1. a-In-Zn-O (In:Zn = 2:1) containing an O_i defect, at a site where it rests at charge 0 as a peroxide ion, with O bonded to In at 2.16 Å, In at 2.36 Å, In at 2.43 Å, In at 2.57 Å, and O bonded to In at 2.20 Å, In at 2.31 Å, Fermi level at the conduction band minimum, against ½O2: HSE06 (relaxed in HSE06) (remark: a learned potential made the glass; not checked against measurements, and a related check on crystals missed; one site in one model) formation energy (charge -2) -0.32 eV
2. diamond cubic Si (space group Fd-3m), interstitial Ca, net spin 0 μB at charge +2 and 1 μB at charge +1: r²SCAN (remark: other motions may carry the capture; depends on the cell's size; from an extrapolated curve; such barriers missed their lab check, and real ones can be far lower) Marcus capture barrier (electron capture at charge +2) 0.70 eV